Calculations on the Ru-Al compound RuAl (space group Pm-3m, No. 221) (under [111] uniaxial compressive stress) with PBEsol (remark: past the first instability in r2SCAN) yield a compressive true stress σ_true at 12% compressive strain of 72.0 GPa, a compressive true stress σ_true at 14% compressive strain of 91.6 GPa, a compressive true stress σ_true at 16% compressive strain of 113.8 GPa, a compressive true stress σ_true at 18% compressive strain of 138.4 GPa, a compressive true stress σ_true at 20% compressive strain of 166.4 GPa and a compressive true stress σ_true at 22% compressive strain of 199.0 GPa.

With RPBE, we obtain for SiO2 (space group P3121) (α-quartz structure, in compression along [10-10], other stresses relaxed) a compressive true stress σ_true at 24% compressive strain of 23.1 GPa, a compressive true stress σ_true at 25% compressive strain of 22.5 GPa and a compressive true stress σ_true at 26% compressive strain of 21.6 GPa.